Computed values

the P42/mnm phase of SnO$_2$ containing 1.1×10²¹ titanium atoms per cm³ in place of 4.17% of its tin atoms (without spin-orbit coupling, periodic arrangement of neutral dopant atoms, undoped bulk r2SCAN cell dimensions) was studied in r²SCAN (remark: not checked against measurements), where its mean energy of the second-lowest Ti d level in the conduction band (above the valence band edge) equals 3.46 eV, its bottom of the second-lowest Ti d level in the conduction band (above the valence band edge) equals 3.33 eV, its top of the second-lowest Ti d level in the conduction band (above the valence band edge) equals 3.54 eV, its filling of the second-lowest Ti d level in the conduction band equals 0.0 % and its share on Ti of the second-lowest Ti d level in the conduction band equals 79 %.